{"formula": "GeSi3O8", "sg": "C2, #5", "case": "+2% biaxial strain in the (001) plane, other dimensions held", "xc": "rigid-ion Morse (force field)", "energy relative to the unstrained cell [meV/atom]": 1.615, "mean in-plane stress, positive in tension [GPa]": 0.850}
{"formula": "RhCo intermetallic", "sg": "R-3m, #166", "case": "+3% biaxial strain in the (0001) plane, other dimensions held", "xc": "CHGNet 0.3.0 (machine-learned potential)", "energy relative to the unstrained cell [meV/atom]": 32.55, "mean in-plane stress, positive in tension [GPa]": 13.15}
{"formula": "Mn2Cu2GeSb", "sg": "Pmm2", "case": "-1% biaxial strain in the (100) plane", "xc": "PET-OMat-S (machine-learned potential)", "energy relative to the unstrained cell [meV/atom]": 1.188, "mean in-plane stress, positive in tension [GPa]": -1.280}
{"formula": "Ca2SrTi3O9 (calcium strontium titanium oxide)", "sg": "Amm2, #38", "case": "-1.5% uniaxial strain along [100]", "xc": "PET-MAD-S 1.6 (machine-learned potential)", "energy relative to the unstrained cell [meV/atom]": 2.087, "uniaxial stress, positive in tension [GPa]": -3.806}
{"formula": "Ge3Si5", "sg": "P3m1, #156", "case": "-1% biaxial strain in the (0001) plane", "xc": "GGA-PBE", "energy relative to the unstrained cell [meV/atom]": 2.755, "mean in-plane stress, positive in tension [GPa]": -2.054}
{"formula": "Mo4S5Se3", "sg": "P3m1", "case": "+2% biaxial strain in the (0001) plane, other dimensions held", "xc": "GFN1-xTB (tight binding)", "remark": "doubtful: it relaxed to a cell whose proportions differ from the given one's by over 8%", "energy relative to the unstrained cell [meV/atom]": 8.036, "mean in-plane stress, positive in tension [GPa]": 3.309}
{"formula": "BaNiF4 (barium nickel fluoride)", "sg": "Cmc21, #36", "case": "+0.75% uniaxial strain along [100]", "xc": "PET-OMat-S (machine-learned potential)", "energy relative to the unstrained cell [meV/atom]": 0.239, "uniaxial stress, positive in tension [GPa]": 0.649}
{"formula": "GaVC2", "sg": "P3m1", "case": "-1.5% uniaxial strain along [0001]", "xc": "MACE-MPA-0+D3(BJ) (machine-learned potential)", "energy relative to the unstrained cell [meV/atom]": 1.487, "uniaxial stress, positive in tension [GPa]": -2.712}
{"formula": "MoN (molybdenum nitride)", "sg": "P63/mmc, #194", "case": "+1.6% biaxial strain in the (0001) plane, other dimensions held", "xc": "SevenNet-l3i5 (machine-learned potential)", "energy relative to the unstrained cell [meV/atom]": 12.44, "mean in-plane stress, positive in tension [GPa]": 11.72}
{"formula": "RuCuAl4", "sg": "P4/mmm", "case": "+1.5% biaxial strain in the (110) plane, other dimensions held", "xc": "PET-OMAD-S (machine-learned potential)", "energy relative to the unstrained cell [meV/atom]": 6.201, "mean in-plane stress, positive in tension [GPa]": 3.891}
{"formula": "GeSi2N4", "sg": "Pm, #6", "case": "+1% uniaxial strain along [010]", "xc": "GFN1-xTB (tight binding)", "energy relative to the unstrained cell [meV/atom]": 1.050, "uniaxial stress, positive in tension [GPa]": 2.957}
{"formula": "MgZnSc4Se8 (magnesium zinc scandium selenide)", "sg": "F-43m, #216", "case": "-3% biaxial strain in the (001) plane, other dimensions held", "xc": "MACE-MPA-0 (machine-learned potential)", "energy relative to the unstrained cell [meV/atom]": 17.70, "mean in-plane stress, positive in tension [GPa]": -4.007}
{"formula": "K2NaCl3", "sg": "P-3m1", "case": "+1.5% biaxial strain in the (0001) plane, other dimensions held", "xc": "GGA-PBEsol", "energy relative to the unstrained cell [meV/atom]": 1.245, "mean in-plane stress, positive in tension [GPa]": 0.632}
{"formula": "TiNbVN3", "sg": "Imm2", "case": "+3% biaxial strain in the (100) plane", "xc": "DFT-LDA", "remark": "doubtful", "energy relative to the unstrained cell [meV/atom]": 32.03}
{"formula": "monoclinic Nb6C5", "case": "+2.4% biaxial strain in the (001) plane, other dimensions held", "xc": "GGA-PBEsol", "remark": "doubtful", "energy relative to the unstrained cell [meV/atom]": 23.09}
{"formula": "Ti5NbN6 (titanium niobium nitride)", "sg": "P-3m1, #164", "case": "+2.25% uniaxial strain along [1-100], other dimensions held", "xc": "SevenNet-0 (machine-learned potential)", "energy relative to the unstrained cell [meV/atom]": 6.613, "uniaxial stress, positive in tension [GPa]": 9.404}
{"formula": "HfTiO4 (hafnium titanium oxide)", "sg": "Cm, #8", "case": "+1% uniaxial strain along [010]", "xc": "GGA-PBE", "energy relative to the unstrained cell [meV/atom]": 0.787, "uniaxial stress, positive in tension [GPa]": 1.876}
{"formula": "PbSiGe2", "sg": "P3m1, #156", "case": "+1.6% biaxial strain in the (0001) plane", "xc": "PET-OMAD-S (machine-learned potential)", "energy relative to the unstrained cell [meV/atom]": 4.154, "mean in-plane stress, positive in tension [GPa]": 1.547}
{"formula": "PtPd2NiSi4", "sg": "Pm", "case": "+2% uniaxial strain along [100]", "xc": "MACE-MPA-0 (machine-learned potential)", "energy relative to the unstrained cell [meV/atom]": 2.957, "uniaxial stress, positive in tension [GPa]": 3.278}
{"formula": "SrHfC3N6", "sg": "R3, #146", "case": "+1.5% shear strain between [0001] and [1-100]", "xc": "GGA-PBEsol", "energy relative to the unstrained cell [meV/atom]": 0.261, "shear stress [GPa]": 0.343}
{"formula": "HfSnS2Se2", "sg": "P3m1, #156", "case": "+1.5% biaxial strain in the (0001) plane", "xc": "PET-OMat-S+D3(BJ) (machine-learned potential)", "energy relative to the unstrained cell [meV/atom]": 4.926, "mean in-plane stress, positive in tension [GPa]": 2.094}
{"formula": "zincblende AlAs", "sg": "F-43m, #216", "case": "+0.75% uniaxial strain along [111]", "xc": "GFN1-xTB (tight binding)", "energy relative to the unstrained cell [meV/atom]": 0.339, "uniaxial stress, positive in tension [GPa]": 0.702}
{"formula": "FePdSi4 (iron palladium silicide)", "sg": "R-3m, #166", "case": "-2.25% biaxial strain in the (0001) plane, other dimensions held", "xc": "PET-OMAD-S (machine-learned potential)", "energy relative to the unstrained cell [meV/atom]": 16.22, "mean in-plane stress, positive in tension [GPa]": -8.766}
{"formula": "Pb2STe", "sg": "C2/m, #12", "case": "-3% uniaxial strain along [001]", "xc": "GGA-PBEsol", "energy relative to the unstrained cell [meV/atom]": 4.446, "uniaxial stress, positive in tension [GPa]": -1.568}
{"formula": "Mg2PdZn intermetallic", "sg": "P4/mmm, #123", "case": "-3% uniaxial strain along [110], other dimensions held", "xc": "PET-OMat-S (machine-learned potential)", "energy relative to the unstrained cell [meV/atom]": 6.398, "uniaxial stress, positive in tension [GPa]": -4.152}
{"formula": "BiSbGa2Te6", "case": "two-dimensional (2D) nanosheet, +1.5% biaxial strain in its plane", "xc": "MACE-MPA-0 (machine-learned potential)", "energy relative to the unstrained cell [meV/atom]": 2.565, "mean in-plane stress, positive in tension [N/m]": 0.864}
{"formula": "GeBi4Te7", "sg": "P-3m1, #164", "case": "-1% uniaxial strain along [0001]", "xc": "GFN1-xTB (tight binding)", "energy relative to the unstrained cell [meV/atom]": 0.285, "uniaxial stress, positive in tension [GPa]": -0.316}
{"formula": "Tl2GeCl3I3", "sg": "R3m, #160", "case": "+3% biaxial strain in the (0001) plane", "xc": "rev-vdW-DF2", "energy relative to the unstrained cell [meV/atom]": 4.337, "mean in-plane stress, positive in tension [GPa]": 0.733}
{"formula": "La2GaAlO6 (lanthanum gallium aluminum oxide)", "sg": "C2/m, #12", "case": "+1% biaxial strain in the (001) plane, other dimensions held", "xc": "DFT-LDA", "energy relative to the unstrained cell [meV/atom]": 2.962, "mean in-plane stress, positive in tension [GPa]": 4.645}
{"formula": "In4S3Se3", "sg": "P2/m", "case": "-1.5% biaxial strain in the (001) plane", "xc": "r²SCAN+D3(BJ)", "energy relative to the unstrained cell [meV/atom]": 4.813, "mean in-plane stress, positive in tension [GPa]": -2.160}
{"formula": "GaBP2", "sg": "P3m1", "case": "+2% biaxial strain in the (0001) plane, other dimensions held", "xc": "GGA-PBEsol", "energy relative to the unstrained cell [meV/atom]": 9.993, "mean in-plane stress, positive in tension [GPa]": 4.923}
{"formula": "Zn8Se7Te", "sg": "R3m, #160", "case": "-0.75% uniaxial strain along [0001]", "xc": "PET-OMat-S (machine-learned potential)", "energy relative to the unstrained cell [meV/atom]": 0.368, "uniaxial stress, positive in tension [GPa]": -0.658}